Calculated properties

AlBaCaPt (#160), substitutional Au on the Pt site, 25% Au doping | r2SCAN | unit-cell parameter a: 4.410 Å | lattice constant c: 24.47 Å | average bond length at the dopant site (3 nearest neighbors): 2.624 Å | change in average atomic volume: 1.739 %
(001) CaIr4Si2 surface (#136), film thickness 9.6 Å | PBEsol | work function Φ: 4.7 eV
β-CdO4U, neutral U on the Cd site, supercell size: 24 atoms | DD-PBE0 | computed highest occupied to lowest unoccupied eigenvalue gap: 0.668 eV | total magnetization of the cell: 4 μB | highest spin moment of any atom: 1.082 μB
Sc2Te3 (#70) | LDA (remark: doubtful: it includes the strain energy of another functional's geometry) | formation energy per atom: -1.2 eV/atom
(10-10) Cu2Hf3PtZn3 surface (#189), film thickness 5.9 Å | GAM (remark: doubtful: it includes the strain energy of another functional's geometry) | surface energy per unit area: 2.3 J/m^2
InLaZn2, (001) slab, film thickness ~8 Å, plane indexed on the ordered lattice | vdW-DF2 | D(E) averaged from about 0.2 eV below to about 0.2 eV above EF: 0.624 states/eV per atom
(110) HfInNiPt surface (#216), film thickness 9.0 Å | HISS+SOC (remark: doubtful: it includes the strain energy of another functional's geometry) | surface energy per unit area: 1.6 J/m^2
La2Pd3IrSn4 (C222), In substituting for Pd (4-fold site), 1 in 9 | PBEsol | substitution energy: 1.2 eV
RuPtAl2 (P4/mmm), neutral Al-on-Ru antisite, 32-atom cell | r²SCAN+SOC | D(E) averaged from about 0.4 eV below to about 0.4 eV above EF: 0.216 states/eV per atom
Au2Co3InNi10 (#47) | PBEsol | V/N: 12 Å³ per atom
(001) MgS2 surface (#205), film thickness 6.1 Å | mTASK | electron affinity χ: 2.0 eV
HfSTe (P21/m) | HSE06+D3(BJ) | computed largest spacing between adjacent energy levels near the Fermi level: 0.310 eV | computed highest occupied to lowest unoccupied eigenvalue gap: 0.310 eV
PbTe2 (Pnnm), (001) surface, 9.5 Å film | HISS+SOC | E_vac − E_VBM: 4.7 eV
CaLa3Pt2 (#26) | PBEsol | wavenumber of the lowest-lying optical phonon at the Brillouin zone centre (negative if imaginary): 38.01 cm-1
Ag2Ga9Mg3 (#12) | MACE-MPA-0 (machine-learned potential) | V/N: 19 Å³ per atom
(110) delta-AlLiO2 surface, film thickness 6.9 Å | LDA (remark: doubtful: it includes the strain energy of another functional's geometry) | surface energy per unit area: 2.3 J/m^2
Ag2In3 (C2/m) | r2SCAN | V/N: 22 Å³ per atom
GdPdAl (P-62m), (10-10) surface, 18.5 Å film | HSE06 (remark: doubtful: it includes the strain energy of another functional's geometry) | surface energy per unit area: 1.3 J/m^2
FeGa3Mg2 (#194) | HSE06 | D(E) averaged from about 0.4 eV below to about 0.4 eV above EF: 0.243 states/eV per atom | DOS spin polarization near EF: -11.09 % | highest spin moment of any atom: 2.676 μB
HfN7Zr6 (#12), neutral vacant Zr site (site 1 of 3), supercell size: 28 atoms | r2SCAN | D(E) averaged from about 0.4 eV below to about 0.4 eV above EF: 0.278 states/eV per atom
NV3Zn2 (#213), neutral O interstitial defect, supercell size: 24 atoms | r2SCAN | max. displacement of host atoms: 0.358 Å
Mg2Rh5NiB2 (P4/mbm) | HSE06 | D(E) averaged from about 0.4 eV below to about 0.4 eV above EF: 0.265 states/eV per atom | DOS spin polarization near EF: -8.55 % | highest spin moment of any atom: 1.304 μB
PdRh2Zn3 (#123) | SOGGA (remark: doubtful: it includes the strain energy of another functional's geometry) | formation energy per atom: -0.5 eV/atom
Ca2GaP3Pd7 (#119), neutral Ca on the Pd site (site 3 of 4), supercell size: 26 atoms | TM | D(E) averaged from about 0.4 eV below to about 0.4 eV above EF: 0.405 states/eV per atom